{"formula": "one HF molecule on free-standing monolayer h-BN with a 16-atom hole (four rings, fused as in pyrene) whose 10 rim atoms each carry one H", "case": "the relaxed defect's two sides differ, and one is called the upper, in its physisorption well on the upper side on the way in", "xc": "r²SCAN+rVV10", "calculated Γ-point energy gap Eg in a supercell with 122 sheet atoms [eV]": 4.91}